Calculated properties

compound & system & method & remark & result \\
\hline
elementary step CCHCHC(C)C* + * → CCHCHCC* + C* on Ir(211) & - & harmonic transition-state theory on rev-vdW-DF2 & this method missed its lab check on barriers & log10(k$_{f}$/s⁻¹) at 200 °C -2.7; log10(k$_{f}$/s⁻¹) at 300 °C 0.2; log10(k$_{f}$/s⁻¹) at 400 °C 2.2; log10 of the reverse rate coefficient in s⁻¹ per surface site at 300 °C, for unit coverages of the reacting species -1.0 \\
the gas-phase dissociation TaCl4(OSiH3) → TaCl4 + SiH3O & - & B2GP-PLYP-D3(BJ)//ωB97X-D3(BJ) & not checked against measurements & D_0 4.95 eV \\
the gas-phase reaction MoOF4 + Si(NH2)4 → MoO(NH2)F3 + SiF(NH2)3 & second reactant: a molecular model of an amino group; surface modeled: silicon nitride & transition-state theory with Eckart tunneling on PBE0-D3(BJ)//ωB97X-D3(BJ) & not checked against measurements; overstated, as the saddle lies below the reactants & log10 k at 100 °C (high-pressure limit, k in cm³ molecule⁻¹ s⁻¹) -14.7; log10 k at 200 °C (high-pressure limit, k in cm³ molecule⁻¹ s⁻¹) -14.7; log10 k at 300 °C (high-pressure limit, k in cm³ molecule⁻¹ s⁻¹) -14.7; log10 k at 400 °C (high-pressure limit, k in cm³ molecule⁻¹ s⁻¹) -14.7 \\
Si(110), with one H on each top Si atom, after adsorbing 9.6 H per nm² & removal of one surface atom as SiH2(g), 1.25 nm² cell & r2SCAN+rVV10 & not checked against measurements; a rebuilt layer, which a real surface needn't reach; an upper bound & ΔE$_{rem}$ (minimum over sites found, any ligands supplied by the surface) 2.91 eV \\
Cu2O(100) with 5.6 bridging OH per nm² (a model of copper's native oxide) & reaction C4H9S* + H2O → BuSH + OH* at a full inhibitor layer of butanethiol (bound by BuSH + OH* → C4H9S* + H2O; 5.6 per nm²), 1.43 nm² cell & ωB97M-V//r2SCAN+rVV10 & r2SCAN+rVV10 missed its lab check on layers' densities and losses & E$_{TS}$ − E$_{IS}$, with the adsorbed state as initial state (IS) 2.46 eV; TS energy relative to separated reactants 2.32 eV; ΔE, separated reactants → separated products 1.54 eV \\
the gas-phase dissociation C2F3I → CFICF + F & parent molecule: trifluoroiodoethylene & r2SCAN-D4//ωB97X-D3(BJ) & not checked against measurements & D_0 5.24 eV \\
surface step H$_{2}$O* + F* → HF* + OH* on the (0001) face of ruthenium & - & harmonic transition-state theory on r2SCAN+rVV10//rev-vdW-DF2 & the same calculation in rev-vdW-DF2 missed its lab check on barriers; a lower minimum lies just before the saddle & log10 of the forward rate coefficient in s⁻¹ per surface site at 200 °C, for unit coverages of the reactants 9.7; log10 of the forward rate coefficient in s⁻¹ per surface site at 300 °C, for unit coverages of the reactants 10.2; log10 of the forward rate coefficient in s⁻¹ per surface site at 400 °C, for unit coverages of the reactants 10.6 \\
a-InGaZnO (In:Ga:Zn = 1:1:4) & O atom (neighbours Ga at 1.86 Å (which has 4 O), Zn at 1.97 Å (4 O), In at 2.06 Å (5 O)), pristine structure from quench run 1 & LAK ΔSCF on r2SCAN geometries & not checked against measurements; a learned potential made the glass & O 1s core-level shift (CLS) from the mean O binding energy in the pristine film 0.07 eV \\
gaseous LaCl2(NHMe) & name: dichloro(methylamido)lanthanum & ωB97X-D3(BJ) & - & distance from the lanthanum centre to a ligand chlorine atom 2.634 angstrom; La–N distance 2.245 angstrom; θ_Cl-La-Cl 127 deg; narrowest Cl–La–N angle 115 deg; θ$_{max}$(Cl–La–N) 118 deg \\
bare W(110) & reaction Hf(NEtMe)4 → Hf(NEtMe)3* + NEtMe* (Hf(NEtMe)4 = tetrakis(ethylmethylamido)hafnium) at a full inhibitor layer of bis(dimethylamino)dimethylsilane (bound by SiMe2(NMe2)2 → SiC4H12N* + C2H6N*; 1.3 per nm²), 1.48 nm² cell, gas at 10 Pa & transition-state theory on optB88-vdW//r2SCAN+rVV10 & not checked against measurements; an unconfirmed saddle; the inhibitors move aside, over an unknown barrier; the top may be a constrained point on the way into the layer; with estimated vibrations & log10 k$_{fwd}$ (k$_{fwd}$ in s⁻¹, adsorbed reactant) at 250 °C -17.8 \\
Si0.5Ge0.5(100), with OH on each dimer's Si and H on its Ge, on alternate sides of the row & band of the Si-O stretch of OH bonded to Si (mixed with the motion of the slab's own bonds; bend of OH bonded to Si; the higher in wavenumber of 2 such; one mode per cell), 1.2 nm² surface cell & rev-vdW-DF2 & not checked against measurements; one random arrangement of the alloy & integrated IR absorption intensity per cell, polarised along the surface normal 0.1 km/mol \\
baddeleyite (zirconium(IV) oxide) & S dopant on an O site, O site in a shell of 3 Zr, mean radius 2.09 Å, charge states +5 and +4 with net moments of 1 μB and 0 μB respectively, the +4 state being metastable & HISS & it has rearranged away from the named sites; one charge is never the lowest (negative U); an unsure charge correction; the host itself traps this carrier about as well; this method missed its lab check & (4+/5+) defect level above the top of the valence band 0.97 eV; (4+/5+) defect level below the bottom of the conduction band 5.17 eV \\
ligand redistribution RuF5(g) + SiH2Cl2(g) → RuHF4(g) + SiHCl2F(g) & - & ωB97X-D3(BJ) & - & molar reaction entropy Δ$_{r}$S at T = 298 K and p = 1 bar 6.7 J/(mol K); zero-point energy correction to the reaction enthalpy 0.0 kJ mol⁻¹ \\
CF$_{3}$COOH on am-HfO$_{2}$ with a surface OH concentration of 6.7×10¹⁴ cm⁻² & coverage 0.84 per nm², reacted: split into C2O2F3 (on Hf) and H (on O), 1 O-H bond opened & RPBE-D3//r2SCAN+rVV10 & not checked against measurements; one small patch, and a learned potential made the glass; other products may be lower & energy of reactive adsorption from the gas phase, negative for exothermic adsorption -1.23 eV \\
a-InGaZnO (In:Ga:Zn = 3:1:1) & O atom (neighbours Ga at 1.93 Å (which has 5 O), Zn at 1.96 Å (4 O), Zn at 2.02 Å (4 O), In at 2.20 Å (4 O); 3.29 Å from the defect) at an O vacancy holding one H (charge -1; as H on metal; the missing O was bonded to 3 In; nearest metals In at 1.8 Å, In at 2.0 Å, In at 2.5 Å, Zn at 2.6 Å and In at 3.6 Å) & r2SCAN ΔSCF & not checked against measurements; a learned potential made the glass; metals trap two of the electrons, and in HSE06 such forms are almost never as stable as charge +1; without the cell's charged background, about 0.2 eV higher per unit of positive charge & O 1s core-level shift (CLS) from the mean O binding energy in the pristine film -0.49 eV \\
vacancy-compensated Sr-doped Pca2₁ HfO$_{2}$ (Sr on 6.25% of cation sites, vacancies on 3.12% of O sites) with the dopants filling adjacent cation planes normal to b in turn & stress: 0, cell: Hf$_{30}$Sr$_{2}$O$_{62}$, polarization reversal path: lowest found without constraints, formula units switched: 32 & HSE06 on r2SCAN+rVV10 geometries & - & theoretical VBM–CBM gap (at the transition state) 5.2 eV \\